Simulation summary

With DFT-HSE06, we obtain for Hg2Zn4S2Te3Se in Cm a calculated bandgap of 0.6 eV.